{"compound": "SrMn3P3O12", "space_group": "#74", "system": "at 600 K", "method": "r²SCAN+U", "lattice thermal conductivity κL [W/(m·K)]": 2.0, "isotope-pure lattice thermal conductivity (LTC) [W/(m·K)]": 2.1, "polycrystalline lattice thermal conductivity (100 nm grain size) [W/(m·K)]": 1.8, "phonon thermal diffusivity [mm²/s]": 0.70, "ρc_v [MJ/(m³ K)]": 2.91, "heat-capacity-weighted phonon–phonon linewidth in per cent of frequency": 4.0}
{"compound": "Ba2ZnS3", "space_group": "Pnma", "system": "at 300 K", "method": "r²SCAN+rVV10", "ω at 50% κph accumulation (100 nm grains) [cm^-1]": 49, "ω at 90% κph accumulation (100 nm grains) [cm^-1]": 106}
{"compound": "Mo2Ca2Sr3BaO12", "space_group": "#160", "method": "r²SCAN", "directionally averaged high-frequency permittivity": 4.32}
{"compound": "Pb2K2O3", "space_group": "#199", "method": "HSE", "ε∞": 4.45, "optical index n": 2.11, "n_max − n_min": 0.000, "normal-incidence reflectance below the band gap": 0.127, "electronic polarizability αe [Å³ per formula unit]": 19.3}
{"compound": "In2Ca3P4", "space_group": "#58", "system": "n-type carriers", "method": "r²SCAN+SOC", "900 K Seebeck coefficient when doped to 1e+18 carriers per cubic centimeter [μV K⁻¹]": -614, "900 K Seebeck coefficient when doped to 1e+19 carriers per cubic centimeter [μV K⁻¹]": -420, "900 K Seebeck coefficient when doped to 1e+20 carriers per cubic centimeter [μV K⁻¹]": -227, "900 K Seebeck coefficient when doped to 1e+21 carriers per cubic centimeter [μV K⁻¹]": -72}
{"compound": "Mg3CrN4", "space_group": "Pmn21", "method": "r²SCAN", "total (electronic + ionic) dielectric constant": 11.0}
{"compound": "V2SiO4", "space_group": "#62", "system": "at 300 K", "method": "r²SCAN+U", "ω at 50% κph accumulation (100 nm grains) [cm^-1]": 113, "ω at 90% κph accumulation (100 nm grains) [cm^-1]": 257}
{"compound": "PrTeCl", "space_group": "#129", "method": "r²SCAN+rVV10 and r²SCAN", "average ħω_LO [meV]": 23}